First-principles data

InSbSe (Cm, No. 8) was studied in r2SCAN+rVV10, where its mean atoms-in-molecules (AIM) charge on In equals 0.87 e, its mean atoms-in-molecules (AIM) charge on Sb equals -0.04 e and its mean atoms-in-molecules (AIM) charge on Se equals -0.83 e.

Within DFT-r2SCAN, Y$_4$InSi$_3$ (Pmm2, No. 25) is found to have a mean atoms-in-molecules (AIM) charge on Y of 1.53 e, a mean atoms-in-molecules (AIM) charge on In of -1.37 e and a mean atoms-in-molecules (AIM) charge on Si of -1.59 e.

Within r2SCAN+rVV10, KNaBr2 (R-3m) is found to have a mean atoms-in-molecules (AIM) charge on K of 0.83 e, a mean atoms-in-molecules (AIM) charge on Na of 0.88 e and a mean atoms-in-molecules (AIM) charge on Br of -0.85 e.

Ni$_3$Ge$_2$ (Pmma, No. 51) was studied in DFT-r2SCAN, where its mean atoms-in-molecules (AIM) charge on Ni equals -0.12 e and its mean atoms-in-molecules (AIM) charge on Ge equals 0.18 e.

Zr$_2$CoPt$_3$Si$_4$ (P$\bar{4}$m2, No. 115) was studied in DFT-r2SCAN, where its mean atoms-in-molecules (AIM) charge on Zr equals 1.74 e, its mean atoms-in-molecules (AIM) charge on Co equals -0.22 e, its mean atoms-in-molecules (AIM) charge on Pt equals -2.20 e and its mean atoms-in-molecules (AIM) charge on Si equals 0.83 e.

Within DFT-r2SCAN, ScZr$_3$Zn$_8$ (R3m, No. 160) is found to have a mean atoms-in-molecules (AIM) charge on Sc of 1.39 e, a mean atoms-in-molecules (AIM) charge on Zr of 1.09 e and a mean atoms-in-molecules (AIM) charge on Zn of -0.58 e.

Within DFT-r2SCAN, Eu$_3$Ir$_4$Ge$_4$ (I$\bar{4}$3m, No. 217) is found to have a mean atoms-in-molecules (AIM) charge on Eu of 1.37 e, a mean atoms-in-molecules (AIM) charge on Ir of -1.07 e and a mean atoms-in-molecules (AIM) charge on Ge of 0.05 e.

CaBiO$_3$ (C2/c, No. 15) was studied in DFT-r2SCAN, where its mean atoms-in-molecules (AIM) charge on Ca equals 1.61 e, its mean atoms-in-molecules (AIM) charge on Bi equals 2.25 e and its mean atoms-in-molecules (AIM) charge on O equals -1.29 e.

C7H5BiMoO2 (C2/c) was studied in r2SCAN+rVV10, where its mean atoms-in-molecules (AIM) charge on Mo equals 1.10 e, its mean atoms-in-molecules (AIM) charge on H equals 0.10 e, its mean atoms-in-molecules (AIM) charge on C equals 0.11 e, its mean atoms-in-molecules (AIM) charge on Bi equals 0.09 e and its mean atoms-in-molecules (AIM) charge on O equals -1.22 e.

Within r2SCAN+rVV10, Li$_2$Y$_2$PaSe$_6$ (C2/m, No. 12) is found to have a mean atoms-in-molecules (AIM) charge on Li of 0.91 e, a mean atoms-in-molecules (AIM) charge on Y of 1.95 e, a mean atoms-in-molecules (AIM) charge on Pa of 2.10 e and a mean atoms-in-molecules (AIM) charge on Se of -1.30 e.

PtAu$_7$Zn$_4$ (P$\bar{1}$, No. 2) was studied in DFT-r2SCAN, where its mean atoms-in-molecules (AIM) charge on Pt equals -0.48 e, its mean atoms-in-molecules (AIM) charge on Au equals -0.30 e and its mean atoms-in-molecules (AIM) charge on Zn equals 0.65 e.

TiAlB$_4$ (Immm, No. 71) was studied in DFT-r2SCAN, where its mean atoms-in-molecules (AIM) charge on Ti equals 1.51 e, its mean atoms-in-molecules (AIM) charge on Al equals 2.35 e and its mean atoms-in-molecules (AIM) charge on B equals -0.96 e.